{"formula": "FrTiTe2", "sg": "C2/c", "xc": "r2SCAN+rVV10", "Ti spin moment magnitude (with SOC) [μ_B]": 0.89, "net spin magnetisation including spin-orbit coupling [μB per formula unit]": 1.00}
{"formula": "Sn2MnTi8", "sg": "Immm", "xc": "r²SCAN", "Mn spin moment magnitude (with SOC) [μ_B]": 0.87}
{"formula": "Zr3Fe2Ir", "sg": "P4/mmm", "xc": "r²SCAN", "Fe spin moment magnitude (with SOC) [μ_B]": 1.83, "net spin magnetisation including spin-orbit coupling [μB per formula unit]": 1.42}
{"formula": "IrFe3", "sg": "Fm-3m", "xc": "r²SCAN", "Ir spin moment magnitude (with SOC) [μ_B]": 0.88, "net spin magnetisation including spin-orbit coupling [μB per formula unit]": 9.53}
{"formula": "WMnPd14", "sg": "P4/mmm", "xc": "r²SCAN", "Mn spin moment magnitude (with SOC) [μ_B]": 4.16, "net spin magnetisation including spin-orbit coupling [μB per formula unit]": 4.66}
{"formula": "CuAcSrO4", "sg": "Cmcm", "xc": "r²SCAN", "Cu spin moment magnitude (with SOC) [μ_B]": 0.75}
{"formula": "(O2)PbF5", "sg": "P-1", "xc": "r2SCAN+rVV10", "O spin moment magnitude (with SOC) [μ_B]": 0.29, "net spin magnetisation including spin-orbit coupling [μB per formula unit]": 1.00}
{"formula": "Pt6MnSc", "sg": "P4/mmm", "xc": "r²SCAN", "Mn spin moment magnitude (with SOC) [μ_B]": 4.11, "net spin magnetisation including spin-orbit coupling [μB per formula unit]": 4.53}
{"formula": "Np2CeTl2Se6", "sg": "C2/m", "xc": "r2SCAN+rVV10", "Ce spin moment magnitude (with SOC) [μ_B]": 0.81, "Np spin moment magnitude (with SOC) [μ_B]": 3.33, "net spin magnetisation including spin-orbit coupling [μB per formula unit]": 7.73}
{"formula": "Nb6Ta3Ti", "sg": "P2_1/m", "xc": "r²SCAN", "Ti spin moment magnitude (with SOC) [μ_B]": 0.51}
{"formula": "Pt12Cr3V", "sg": "P4/mmm", "xc": "r²SCAN", "V spin moment magnitude (with SOC) [μ_B]": 1.40, "net spin magnetisation including spin-orbit coupling [μB per formula unit]": 10.26}
{"formula": "RbInNpCl6", "sg": "P42nm", "xc": "r2SCAN+U", "Np spin moment magnitude (with SOC) [μ_B]": 2.74, "net spin magnetisation including spin-orbit coupling [μB per formula unit]": 2.87}
{"formula": "PaTl5Te4", "sg": "C2/m", "xc": "r2SCAN+rVV10", "Pa spin moment magnitude (with SOC) [μ_B]": 0.97}
{"formula": "Yb2C3N6", "sg": "R-3c", "xc": "r²SCAN", "Yb spin moment magnitude (with SOC) [μ_B]": 0.78, "net spin magnetisation including spin-orbit coupling [μB per formula unit]": 1.82}
{"formula": "ZnAuTi2", "sg": "Pmmm", "xc": "r²SCAN", "Ti spin moment magnitude (with SOC) [μ_B]": 0.76}
{"formula": "IrCo3Sc4", "sg": "Pmmm", "xc": "r²SCAN", "Co spin moment magnitude (with SOC) [μ_B]": 1.24}
{"formula": "La4Cd3Tl", "sg": "R-3m", "xc": "r²SCAN", "La spin moment magnitude (with SOC) [μ_B]": 0.22, "net spin magnetisation including spin-orbit coupling [μB per formula unit]": 2.06}
{"formula": "HfU2Tl2Se6", "sg": "C2/m", "xc": "r2SCAN+rVV10", "U spin moment magnitude (with SOC) [μ_B]": 2.41, "net spin magnetisation including spin-orbit coupling [μB per formula unit]": 5.76}
{"formula": "TaCs2I4Cl2", "sg": "C2/m", "xc": "r2SCAN+rVV10", "Ta spin moment magnitude (with SOC) [μ_B]": 0.50}
{"formula": "NpFr3F6", "sg": "C2/m", "xc": "r2SCAN+U", "Np spin moment magnitude (with SOC) [μ_B]": 3.32, "net spin magnetisation including spin-orbit coupling [μB per formula unit]": 3.88}
{"formula": "Pt6Ni3V", "sg": "P2_1/m", "xc": "r²SCAN", "V spin moment magnitude (with SOC) [μ_B]": 1.28, "net spin magnetisation including spin-orbit coupling [μB per formula unit]": 2.44}
{"formula": "FePb4Sb3O13", "sg": "R3m", "xc": "r2SCAN+U", "Fe spin moment magnitude (with SOC) [μ_B]": 4.05}
{"formula": "CrRh3Ir2", "sg": "P21/m", "xc": "r²SCAN", "Cr spin moment magnitude (with SOC) [μ_B]": 2.43, "Ir spin moment magnitude (with SOC) [μ_B]": 0.33, "net spin magnetisation including spin-orbit coupling [μB per formula unit]": 1.14}
{"formula": "Cu2LaRa2TlO7", "sg": "Pmm2", "xc": "r²SCAN", "Cu spin moment magnitude (with SOC) [μ_B]": 0.48}
{"formula": "MnPd6Au12", "sg": "R-3", "xc": "r²SCAN", "Mn spin moment magnitude (with SOC) [μ_B]": 4.13}
{"formula": "UInAgTe3", "sg": "Cmcm", "xc": "r2SCAN+rVV10", "U spin moment magnitude (with SOC) [μ_B]": 2.12}
{"formula": "filled skutterudite Fe4NaSb12", "xc": "r²SCAN", "Fe spin moment magnitude (with SOC) [μ_B]": 1.64}
{"formula": "NpSe2Br2", "sg": "C2/m", "xc": "r2SCAN+rVV10", "Np spin moment magnitude (with SOC) [μ_B]": 3.00}
{"formula": "BaAgPuO5", "sg": "C2/c", "xc": "r2SCAN+U", "Pu spin moment magnitude (with SOC) [μ_B]": 1.06}
{"formula": "Pu2TlLiO8", "sg": "Cmmm", "xc": "r²SCAN", "Pu spin moment magnitude (with SOC) [μ_B]": 1.71}
{"formula": "Ir4Sr7O19", "sg": "P-1", "xc": "r²SCAN", "Ir spin moment magnitude (with SOC) [μ_B]": 0.91}
{"formula": "Pd6VHf", "sg": "P4/mmm", "xc": "r²SCAN", "V spin moment magnitude (with SOC) [μ_B]": 1.83, "net spin magnetisation including spin-orbit coupling [μB per formula unit]": 1.68}